Computed values

Task: estimate the DD-PBE0 result for one added water molecule (whole or as two hydroxyls) in amorphous InGaZnO4 of low density (5.24 g/cm³) (at a site beside a void where it rests at charge 0 as two hydroxyls, with O bonded to Ga at 1.89 Å, In at 2.20 Å, and O bonded to Zn at 2.11 Å, Zn at 2.12 Å, In at 2.28 Å) (remark: a learned potential made the glass; not checked against measurements, and a related check on crystals missed; one site in one model; includes a lasting rearrangement of the glass).
Answer: energy difference ΔE (two hydroxyls minus intact molecule) -0.22 eV